{"compound": "ZnLuPO", "space_group": "R-3m, #166", "method": "r2SCAN", "energy of formation [eV per atom]": -2.03}
{"compound": "GaSbO4 (gallium antimonate)", "space_group": "P-42_1m, #113", "method": "r2SCAN", "energy of formation [eV per atom]": -1.80}